formula; space group; case; functional; remark; result
tetragonal ordered Zr2Ge0.5Si0.5(001); P4/mcc; outermost layer a half layer of GeSi, subsurface 4 Zr; DFT-r2SCAN; -; work function Φ 4.27 eV
orthorhombic F6 Sr1 Zr1; Cmme; Li_Sr center; DFT-HSE06; -; "transition level (+1/-1) above Ev 1.01 eV; transition level (+1/-1) below Ec 7.71 eV"
orthorhombic La4 Ni3 O10(001); Cmce; outermost layer a half layer of O, subsurface O; DFT-r2SCAN; -; sphere-integrated magnetic moment of the topmost nickel atoms 1.13 μ_B
triclinic H1 O8 P2 Rb1 Zn2; P-1; Li_Zn center, 2i position, fractional coordinates 0.31, 0.39, 0.89; r2SCAN with HSE06 band edges; further charges may be stable; "acceptor level (0/-1) above Ev 2.00 eV; acceptor level (0/-1) below Ec 3.95 eV"
tetragonal Ba1 Nb4 O6; P4/mmm; dilute N_O center; DFT-r2SCAN; -; "enthalpy of solution at saturation 0.63 eV; volume change ΔV -0.3 Å³ per solute atom"
rhombohedral Sb1 Si1 Te3; R-3; -; r2SCAN+rVV10 with HSE06 band edges; -; p-type Fermi-level pinning energy relative to the valence band maximum -0.52 eV
CsNiCl3-type CsCdBr3; -; V_Cs center; r2SCAN+rVV10 with HSE06 band edges; further charges may be stable; emission linewidth at 300 K for electron capture by the 0 charge state 0.58 eV
Cu2Nb8O21; C2/m; (110) surface, ending in O over O and Nb2O, from the bulk band edges; DFT-r2SCAN; -; electron affinity 4.21 eV
orthorhombic Ge1 In2 S4; Pnma; Sn_In center, 4c site (0.07, 0.25, 0.1); DFT-HSE06; -; "donor level (+1/0) above Ev 0.94 eV; donor level (+1/0) below Ec 0.36 eV; acceptor level (0/-1) above Ev 1.02 eV; acceptor level (0/-1) below Ec 0.27 eV"
trigonal Cs2 F6 Tc1(0001); P-3m1; outermost layer Cs, subsurface 3 F; DFT-r2SCAN; -; surface formation energy 0.13 J/m²
rhombohedral ordered Mg0.5Cd0.5Se; R3m; Se_Cd center, in the growth limit that most favours this defect; r2SCAN+rVV10 with HSE06 band edges; further charges may be stable; "formation energy E_f of the defect with charge +2 for a Fermi level at the top of the valence band 0.82 eV; formation energy E_f of the defect with charge +1 for a Fermi level at the top of the valence band 1.08 eV; formation energy E_f of the defect with charge 0 for a Fermi level at the top of the valence band 1.70 eV; formation energy E_f of the defect with charge -1 for a Fermi level at the top of the valence band 3.56 eV; formation energy E_f of the defect with charge -2 for a Fermi level at the top of the valence band 5.23 eV"
monoclinic O6 Se2 Sn1; P2_1/c; Sb_Sn center; r2SCAN with HSE06 band edges; -; "zero-phonon line for hole capture in charge state -1 3.13 eV; Franck–Condon shift for hole capture at charge -1 1.13 eV; average phonon energy ⟨ħω⟩ for hole trapping at a defect of charge -1 63 meV; lower bound on the Huang–Rhys factor S for hole capture in charge state -1 17.9; classical barrier for nonradiative hole capture in charge state -1 0.88 eV; PL peak position for radiative hole capture by the -1 charge state 2.00 eV"
tetragonal Au2 Ga2 Sr1(001); P4/nmm; outermost layer a half layer of Sr, subsurface Ga; DFT-r2SCAN; -; work function Φ 2.07 eV
cubic Ru3 W1(110); Pm-3m; outermost layer a half layer of Ru, subsurface WRu; DFT-r2SCAN; -; outward displacement of the outermost Ru atoms relative to the slab centre -0.16 Å
orthorhombic N6 O1 P4; Pnnm; O_N center, Wyck. 8h, x/a = 0.18, y/b = 0.88, z/c = 0.3; DFT-HSE06; -; "transition level (+1/-1) above Ev 3.43 eV; transition level (+1/-1) below Ec 2.59 eV"
tetragonal SiS2; I-42d; Si_S center; r2SCAN with HSE06 band edges; further charges may be stable; "double acceptor level (-1/-2) above Ev 4.02 eV; double acceptor level (-1/-2) below Ec 0.18 eV"